r²SCAN+rVV10 gives triclinic C₂₀H₂₆MnN₄O₁₂S₂ (P-1, #2) a C44 of 18.2 GPa, a C55 of 10.1 GPa, a C66 of 6.6 GPa, a C14 of 2.5 GPa, a C15 of 2.7 GPa and a C16 of 3.3 GPa.